First-principles data

crystal, case, functional, remark, result
clean (0001) surface of β-Si3N4, "C atom (in C2H5; bonded to 2 H and C, and to Si of the surface; one of 2 alike) of reacted GaEt3 (split into C2H5Ga (on N) and 2 × C2H5 (on Si)), surface coverage 0.67 nm⁻²", r2SCAN+rVV10, "the surface is metastable, as it has a lower form; other products may be lower", "C-H bond distance 1.09 angstrom; carbon–carbon bond length 1.53 angstrom; adsorbate–substrate bond distance d(C–Si) 1.88 angstrom; height along the surface normal, measured from the adsorbate-free slab's topmost heavy atom 1.5 angstrom"
O(2×1)/Mo(110) with threefold-hollow adsorption at θ_O = 0.5, "C atom (in C13H17HfO; bonded to 3 H and C; 4.8 Å above the adsorbate-free surface's top heavy atom) of reacted Hf(MeCp)2Me(OMe) (split into C13H17HfO (on Mo and O) and CH3 (on Mo)), surface coverage 0.55 nm⁻²", r2SCAN+rVV10, other products may be lower, C-H bond distance 1.09 angstrom; carbon–carbon bond length 1.49 angstrom
hydroxyl-covered monoclinic HfO2(001) with a bridging OH density of 7.6 × 10¹⁴ cm⁻², "C atom (bonded to H, 2 C and Hf) of intact adsorbed HfCp(NMe2)3, surface coverage 0.95 nm⁻²", r2SCAN+rVV10, "partly dissociated, with a bond stretched by over 18%; at best metastable, as a reacted form is lower", "C-H bond distance 1.08 angstrom; d_min(C–C) 1.41 angstrom; longest C–C bond length 1.44 angstrom; C-Hf bond distance 2.55 angstrom; height along the surface normal, measured from the adsorbate-free slab's topmost heavy atom 1.7 angstrom"
"uncovered (100) face of Si0.5Ge0.5, reconstructed into asymmetric dimers with primitive (2×2) periodicity", "C atom (bonded to H and 2 C, and to Ge of the surface) of intact adsorbed RuCp2, surface coverage 0.82 nm⁻²", r2SCAN+rVV10, "one random arrangement of the alloy; partly dissociated, with a bond stretched by over 18%", "C-H bond distance 1.10 angstrom; d_min(C–C) 1.51 angstrom; longest C–C bond length 1.58 angstrom; adsorbate–substrate bond distance d(C–Ge) 2.02 angstrom; height along the surface normal, measured from the adsorbate-free slab's topmost heavy atom 1.3 angstrom"